Computed values

rev-vdW-DF2 gives InSSe2Y (Cm) a mixing enthalpy with respect to P3m1 YInSe3 and P3m1 YInS3 of 17.79 meV atom⁻¹.